DFT (PBEsol) run on BeHgS3Zn (space group Imm2, No. 44), +1.5% biaxial strain in the (100) plane finished: energy difference ΔE with respect to the unstrained lattice = 3.772 meV atom⁻¹, mean biaxial stress (tension positive) = 2.092 GPa
rev-vdW-DF2 run on antifluorite Li2Te (space group Fm-3m, No. 225), -0.5% biaxial strain in the (001) plane finished: lowest zone-center optical phonon frequency (negative if imaginary) = 250.2 1/cm
GW (G0W0@HSE06) run on ordered Sc0.5Ga0.5N (space group R-3m, No. 166), +2.4% uniaxial strain along [11-20], other dimensions held finished: computed direct band gap = 4.076 eV
r2SCAN meta-GGA run on AlCuTa (space group P4/nmm, No. 129) finished: out-of-plane (c-axis) ρλ product = 25.64 10⁻¹⁶ Ω m²
HSE06 hybrid DFT run on CaO8SeZr2 (space group Cmmm, No. 65), on the lattice of CaZr2TeO8 finished: average nearest-neighbor distance ⟨dNN⟩ = 1.933 Å, ⟨dNN⟩ (Se site, 6-fold coordination) = 1.831 Å
HISS run on ZrV5W2 (space group I4/mmm) finished: cell volume per atom = 15 Å³ per atom
DFT (PBEsol) run on Al7AsP2Sb4 (space group R3m, No. 160) (remark: without LO-TO splitting) finished: highest Γ-point phonon frequency = 430 1/cm
DFT (PBEsol) run on Cu3O4Sr (space group Cmmm, No. 65) finished: computed band gap = 0.0 eV